Simulation summary

| Compound | Case | Functional | Remark | σ_MT(E = 100 eV) [Å²] | σ_MT(E = 300 eV) [Å²] |
|---|---|---|---|---|---|
| isolated Zr⁰–Au⁰ atom pair | lowest-energy state found, classical scattering from the repulsive branch, as a function of c.m. collision energy | scalar-relativistic MP2 | not checked against measurements | 5.14 | 3.40 |